C9H10P2 (P21, monoclinic) by PET-OMat-S+D3(BJ) (machine-learned potential) (remark: doubtful: it relaxed to a cell whose proportions differ from the given one's by over 8%) -> cell volume per atom 11 Å3/atom
GaAs5Se6Te3 (P3m1, trigonal) by MACE-MPA-0+D3(BJ) (machine-learned potential) -> cell volume per atom 24 Å3/atom